The recoil ejection of O from the surface of fluorinated α-Al2O3(0001), with 15.3 bridging F per nm², then modified (O replaced by 2 F: 0.7 per nm²) (kick along the outward normal to the O atom, which has 3 O-Al bonds to the surface and lies 4.54 Å below the highest atom, 1.37 nm² cell at 0 K) was studied in DFT-r2SCAN, where its mean O–Al anchoring bond length, pre-kick equals 1.81 Å, its QTAIM charge of the kicked O atom prior to the kick equals -1.63 e and its average Bader charge on the bonded Al neighbours prior to recoil equals 2.51 e.